First-principles data

## SnSiO4 in R-3m, at 2 GPa
r²SCAN results
relative volume change: -1.661 %

## PdCu3InBi in P-6m2, no. 187, at 4 gigapascals
r²SCAN results
relative volume change: -3.767 %

## HfSnSe4 in P-4m2, no. 115, at 1 gigapascals
GGA-PBEsol results
relative volume change: -1.483 %

## CdPbS2 in P4/mmm, at 2 GPa
GGA-PBE results
relative volume change: -3.179 %

## ZrSi3C2Ge2 in R3m, no. 160, at 5 gigapascals
GGA-PBEsol results
relative volume change: -3.716 %

## NbWS2Se2 in P-6m2, no. 187, at 1 gigapascals
PBE+D3(BJ) results
relative volume change: -1.828 %

## Ga4PAs3 in P3m1, no. 156, at 6 gigapascals
GGA-PBE results
relative volume change: -7.490 %

## AgLiCuS2 in I-4m2, no. 119, at 4 gigapascals
GGA-PBEsol results
relative volume change: -5.223 %

## HfNb2N3 in P4/mmm, no. 123, at 1.5 gigapascals
r²SCAN results
relative volume change: -0.488 %

## ZnNiPCl in I-4m2, at 1.5 GPa
GGA-PBE results
relative volume change: -1.806 %

## Mo2ReS6 in P3m1, at 2 GPa
PBE+D3(BJ) results
relative volume change: -3.664 %

## CdSnSe2 in P-6m2, no. 187, at 6 gigapascals
r2SCAN+rVV10 results
relative volume change: -20.12 %

## CoCuIn2 in P-6m2, no. 187, at 6 gigapascals
GGA-PBEsol results
relative volume change: -5.208 %

## WMoN2 in P3m1, no. 156, at 6 gigapascals
GGA-PBEsol results
relative volume change: -1.474 %

## MoAl2 in I41/amd, no. 141, at 6 gigapascals
GGA-PBE results
relative volume change: -3.762 %

## Fe3Co2Cu7 in P-4m2, at 16 GPa
GGA-PBEsol results
relative volume change: -7.059 %

## VMoCo2Si2 in P-4m2, no. 115, at 4.5 gigapascals
GGA-PBE results
relative volume change: -2.122 %

## CuO in P42/mmc, no. 131, at 8 gigapascals
GGA-PBE results
relative volume change: -4.881 %

## CdHgAsCl in P3m1, at 1.5 GPa
GGA-PBE results
relative volume change: -4.641 %

## Ca3BiTaO7 in I4mm, no. 107, at 0.5 gigapascals
PBE+D3(BJ) results
relative volume change: -1.228 %

## PbZrO2Se in P4/mmm, at 15 GPa
GGA-PBE results
remark: doubtful: the cell may not be fully relaxed
relative volume change: -11.44 %

## CuBiTe2 in R-3m, at 3 GPa
r²SCAN results
relative volume change: -4.607 %

## Nb2Se5 in I4/mmm, no. 139, at 3 gigapascals
GGA-PBE results
relative volume change: -7.663 %

## BaSnO2S in P4/mmm, no. 123, at 1.5 gigapascals
GGA-PBEsol results
relative volume change: -1.488 %